formula	symmetry	functional	result
RbKNbF6	P-31c	r2SCAN	field gradient Vzz (Rb) 4.30 ×10²¹ V/m²; field gradient's asymmetry (Rb) 0.00; quadrupole coupling size (Rb) 13.9 MHz; highest NQR line (Rb) 6.93 MHz; field gradient Vzz (K) 2.24 ×10²¹ V/m²; field gradient's asymmetry (K) 0.00
Ca$_2$Pd$_2$Si	Fdd2, orthorhombic	r2SCAN	field gradient Vzz (Ca) -2.98 ×10²¹ V/m²; field gradient's asymmetry (Ca) 0.85; quadrupole coupling size (Ca) 2.94 MHz; highest NQR line (Ca) 0.581 MHz; field gradient Vzz (Pd) -13.2 ×10²¹ V/m²; field gradient's asymmetry (Pd) 0.83